DFT results

Rb2Cu2SeTe (space group P-6m2) by PBEsol (remark: without LO-TO splitting) → ω_max(Γ) 215 1/cm
tetragonal Cu1 Mg4 Pt1 (space group I422) by r2SCAN → bulk resistivity at room temperature 7.7 uOhm cm
tetragonal Hf1 Mg2 Pt3 (space group P4/mmm) by MACE-MPA-0 (machine-learned potential) → frequency of the lowest Γ-point optical mode (negative values denote imaginary frequencies) 66.25 1/cm
monoclinic Ag1 In1 O8 Te2 (space group C2/m) by HSE06 → unit cell dimension a 9.084 Å, b 5.903 Å, D_calc 4.814 g/cm³, mean nearest-neighbor separation 1.866 Å, conventional-cell β 94.53 degrees, minimum distance from Te to its nearest neighbors 1.787 Å